First-principles data

One impact of a neutral 6.8 eV Xe atom on uncovered Pt(111) substrate (impact at 45° to the surface normal on a slab at 0 K, incoming line at perpendicular distances of 1.61 and 0.84 Å from two uppermost Pt atoms, depth positive below the highest host atom and negative above) was studied in r2SCAN molecular dynamics (remark: one trajectory, not a mean), where its lattice kinetic energy of the slab at time 1.3 fs equals 0.00 eV, its lattice kinetic energy of the slab at time 24 fs equals 0.00 eV, its lattice kinetic energy of the slab at time 44.4 fs equals 0.00 eV, its lattice kinetic energy of the slab at time 64.9 fs equals 0.00 eV, its lattice kinetic energy of the slab at time 85.6 fs equals 0.01 eV and its lattice kinetic energy of the slab at time 108.6 fs equals 0.52 eV.